crystal, functional, largest lasting moment of a d shell in the paramagnet [μB], largest instantaneous moment of a d shell [μB], mass enhancement of the quasiparticles
PdRhO₂ delafossite, PBEsol+DMFT, 0.115, 1.033, 1.284